Simulation summary

formula & functional & result \\
\hline
film of P4$_3$2$_1$2 Cu$_2$S(102) on R3m InSe(0001) & r2SCAN+rVV10 with HSE06 band edges & valence band offset ΔE$_v$ (positive if lower in InSe) 0.77 eV; conduction band offset ΔE$_c$ (positive if lower in InSe) 0.96 eV \\
monolayer MoSe2 on Ni(100) & r2SCAN+rVV10 & unrelaxed interfacial cleavage energy 1.430 J m⁻²; interlayer distance 2.179 angstrom; contact work function 5.070 eV; vacuum level shift on adding the 2D layer -0.508 eV \\